First-principles data

an isolated pair of neutral P and Kr atoms, lowest electronic state found / scalar-relativistic r2SCAN / ΔE from the lowest to the next-lowest electronic configuration found at R = 0.25 Å 0.78 eV / ΔE from the lowest to the next-lowest electronic configuration found at R = 0.3 Å 0.83 eV / ΔE from the lowest to the next-lowest electronic configuration found at R = 0.35 Å 0.03 eV / ΔE from the lowest to the next-lowest electronic configuration found at R = 0.4 Å 0.68 eV / ΔE from the lowest to the next-lowest electronic configuration found at R = 0.5 Å 0.66 eV / ΔE from the lowest to the next-lowest electronic configuration found at R = 0.6 Å 0.09 eV
an isolated pair of neutral Sb and Pt atoms, lowest electronic state found / scalar-relativistic r2SCAN / ΔE from the lowest to the next-lowest electronic configuration found at R = 2.2 Å 0.92 eV
an isolated pair of neutral Sc and Kr atoms, lowest electronic state found / scalar-relativistic r2SCAN / ΔE from the lowest to the next-lowest electronic configuration found at R = 0.25 Å 0.02 eV / ΔE from the lowest to the next-lowest electronic configuration found at R = 0.3 Å 0.02 eV / ΔE from the lowest to the next-lowest electronic configuration found at R = 0.35 Å 0.10 eV / ΔE from the lowest to the next-lowest electronic configuration found at R = 0.7 Å 0.70 eV / ΔE from the lowest to the next-lowest electronic configuration found at R = 0.9 Å 0.08 eV / ΔE from the lowest to the next-lowest electronic configuration found at R = 1 Å 0.47 eV
two-atom system of uncharged K and Ta in free space, lowest-energy electronic state found / scalar-relativistic r2SCAN / ΔE from the lowest to the next-lowest electronic configuration found at R = 2.6 Å 0.26 eV / ΔE from the lowest to the next-lowest electronic configuration found at R = 2.8 Å 0.27 eV
two-atom system of uncharged V and Ni in free space, lowest-energy electronic state found / scalar-relativistic r2SCAN / ΔE from the lowest to the next-lowest electronic configuration found at R = 0.8 Å 0.21 eV / ΔE from the lowest to the next-lowest electronic configuration found at R = 0.9 Å 0.52 eV / ΔE from the lowest to the next-lowest electronic configuration found at R = 1 Å 0.32 eV / ΔE from the lowest to the next-lowest electronic configuration found at R = 1.1 Å 0.13 eV / ΔE from the lowest to the next-lowest electronic configuration found at R = 1.2 Å 0.03 eV / ΔE from the lowest to the next-lowest electronic configuration found at R = 1.3 Å 0.09 eV
two-atom system of uncharged Ge and In in free space, lowest-energy electronic state found / scalar-relativistic r2SCAN (remark: the basis may hold a barely bound electron too tightly) / ΔE from the lowest to the next-lowest electronic configuration found at R = 0.45 Å 0.13 eV
an isolated pair of neutral Zn atoms, lowest electronic state found / scalar-relativistic r2SCAN / ΔE from the lowest to the next-lowest electronic configuration found at R = 1.3 Å 0.32 eV / ΔE from the lowest to the next-lowest electronic configuration found at R = 1.4 Å 0.03 eV / ΔE from the lowest to the next-lowest electronic configuration found at R = 1.5 Å 0.23 eV / ΔE from the lowest to the next-lowest electronic configuration found at R = 1.6 Å 0.47 eV / ΔE from the lowest to the next-lowest electronic configuration found at R = 1.8 Å 0.89 eV
two-atom system of uncharged Mg and Ar in free space, lowest-energy electronic state found / scalar-relativistic r2SCAN / ΔE from the lowest to the next-lowest electronic configuration found at R = 0.7 Å 0.50 eV / ΔE from the lowest to the next-lowest electronic configuration found at R = 0.8 Å 0.88 eV / ΔE from the lowest to the next-lowest electronic configuration found at R = 0.9 Å 0.96 eV